Calculated properties

We ran DFT (PBEsol) on CuGeP2 in I-42d, #122 (-1% biaxial strain parallel to (001)) and found that its lowest ω_opt(Γ) (< 0 if imaginary) is 97.35 1/cm.